First-principles data

Sc2GeN in R-3m by DFT (LDA) => mean density of states in a window of roughly ±0.4 eV centred on EF 0.303 states/eV per atom